Calculated properties

Calculations on an O vacancy near the o-Hf<sub>0.5</sub>Zr<sub>0.5</sub>O<sub>2</sub>(100)/a-Al<sub>2</sub>O<sub>3</sub> interface (z = 3.9 Å into a-Al<sub>2</sub>O<sub>3</sub> (z = 0 at interface 2), bonding neighbors: 3 Al) with HSE06 (remark: one site in one model; a metastable level; not converged with the cell's size; this method missed its lab check; includes rebonding) yield a vertical +1 → 0 transition level above the valence band maximum of orthorhombic Hf<sub>0.5</sub>Zr<sub>0.5</sub>O<sub>2</sub> of 5.37 eV, an E(q = 0, geometry of q = +1) − E(q = 0, relaxed geometry) of 1.92 eV, a vertical 0 → +1 transition level above the valence band maximum of orthorhombic Hf<sub>0.5</sub>Zr<sub>0.5</sub>O<sub>2</sub> of 1.59 eV, an E(q = +1, geometry of q = 0) − E(q = +1, relaxed geometry) of 1.86 eV and a 1D configuration coordinate offset ΔQ, charge states +1/0 of 5.8 amu^½ Å.